Simulation summary

According to r2SCAN ΔSCF on r2SCAN+rVV10 geometries, an I atom (in H2ISi; bonded to Si, and to Si of the surface) of reacted SiH2I2 (split into H2ISi (on Si) and I (on Si)) on bare Si(100) in the p(2×2) buckled-dimer reconstruction (adsorption density 0.85 nm⁻²) (remark: not checked against measurements; other products may be lower) has an I 3d5/2 binding energy shift relative to I bonded to Si in gas-phase SiH2I2 of -0.81 eV, an initial-state contribution to the I 3d5/2 core-level shift relative to I bonded to Si in gas-phase SiH2I2 of 1.43 eV and a screening contribution to the I 3d5/2 binding energy shift with respect to I bound to Si in gaseous SiH2I2 of -2.24 eV.
At the HSE06 ΔSCF on r2SCAN+rVV10 geometries level, an I atom (bonded to Al of the surface) of reacted SiI4 (split into I3Si (on Al and O) and I (on Al)) on bare α-Al2O3(0001) (coverage 0.73 per nm²) (remark: not checked against measurements; other products may be lower) shows an I 3d5/2 binding energy shift relative to I bonded to Si in gas-phase SiI4 of -1.71 eV.